Computed values

At the MACE-MPA-0 (machine-learned potential) level, IrRuZrSc (space group #216) (remark: without LO-TO splitting) shows a highest optical phonon frequency at Γ of 244 1/cm. According to r²SCAN, Ca2SrAs2 (space group #164) ((0001) plane strained biaxially by +2.4%) (remark: without LO-TO splitting) has a highest optical phonon frequency at Γ of 205 1/cm. At the MACE-MPA-0 (machine-learned potential) level, Al4NP2Sb (space group #115) ((110) plane strained biaxially by -1.6%) (remark: without LO-TO splitting) shows a highest optical phonon frequency at Γ of 491 1/cm. According to HISS, PdNiSc2 (space group #123) (remark: doubtful: differences from other cells or methods may come from unequal k-meshes, smearings or other settings; without LO-TO splitting) has a highest optical phonon frequency at Γ of 280 1/cm. At the r²SCAN level, CuMgP (space group #129) (remark: without LO-TO splitting) shows a highest optical phonon frequency at Γ of 346 1/cm. At the HSE level, PtNbTa2 (space group #123) (remark: without LO-TO splitting) shows a highest optical phonon frequency at Γ of 228 1/cm. According to PET-OMAD-S (machine-learned potential), AgBa2Si (space group #160) (remark: without LO-TO splitting) has a highest optical phonon frequency at Γ of 238 1/cm. At the HSE level, ReInAl2 (space group I4/mmm) (remark: without LO-TO splitting) shows a highest optical phonon frequency at Γ of 319 1/cm. At the GGA-PBEsol level, Be2CdZn2S5 (space group R3m) (remark: without LO-TO splitting) shows a highest optical phonon frequency at Γ of 624 1/cm. At the LDA level, Si (space group Ia-3) (at 2 GPa) (remark: without LO-TO splitting) shows a highest optical phonon frequency at Γ of 478 1/cm. As measured, Si (diamond, Fd-3m) at ambient pressure has a highest zone-centre phonon of 520.2 cm⁻¹ (single crystal, 298 K, Raman scattering). According to MEAM (force field), Ni4Fe (space group #87) (remark: without LO-TO splitting) has a highest optical phonon frequency at Γ of 281 1/cm. At the r²SCAN level, AlB2P3 (space group P3m1) (remark: without LO-TO splitting) shows a highest optical phonon frequency at Γ of 761 1/cm.